First-principles data

RPBE on r2SCAN geometries predicts that calcium impurity atoms dissolved in tantalum mononitride (P-6m2, no. 187) (rich limits from the elemental reference phases or the onset of spontaneous vacancy formation, neglecting secondary compound phases) (remark: the same calculation in r2SCAN missed its lab check; a structure wasn't relaxed in its final electronic state; this route is in doubt) has an equilibrium Ea for Ta-vacancy-assisted diffusion from the ground-state site, Ta-rich of 5.81 eV and a Q (V_Ta mechanism, equilibrium, N-rich, from the most stable site) of 3.92 eV.